DFT results

Formula & Case & Method & Remark & Result \\
\hline
F adatom on W(100) & - & RPBE & the same calculation in r2SCAN+rVV10 missed its lab check on barriers & E$_a$ for hopping along the fast-diffusion direction 0.182 eV; E$_a$ for hopping along the second-fastest diffusion direction 0.394 eV \\
aqueous conversion of [Mn(C3H2O4)(OH)(H2O)3]⁻ (trigonal bipyramidal, sextet, ligand bound by 1 carboxyl O) to [Mn(C3H2O4)(OH)(H2O)2]⁻ (trigonal bipyramidal, sextet, ligand bound by 2 carboxyl O) & balanced by liquid water; ligand, in any protonation state: malonate & ωB97M-V/SMD//B3LYP-D4 with no outer waters & not checked against measurements & ΔG°(25 °C) -18.3 kJ mol⁻¹ \\
V_As–H complex near the interface of Al$_2$O$_3$ with Ga-terminated GaAs(001) & 1.7 Å into the GaAs from interface 1, the upper cation-terminated (001) face of GaAs against Al2O3 & HSE & one site in one model; one charge is only metastable; the passivant doesn't stay bonded at the defect; includes a wider rearrangement of the stack; its depth differs with its charge; this method missed its lab check & E(+4/+2) − E$_V$, with E$_V$ of GaAs -0.54 eV; E(+3/+2) − E$_V$, with E$_V$ of GaAs -1.41 eV; E(0/-2) − E$_V$, with E$_V$ of GaAs 1.53 eV \\
rutile (titanium dioxide) & H$_\text{i}$ defect, net spin 0 μB at charge +1 and 1 μB at charge 0 & DD-r2SCAN & depends on the cell's size; such values missed their lab check & E$_{abs}$ for electron photoemission to the conduction band from q = 0 (vertical) 1.16 eV \\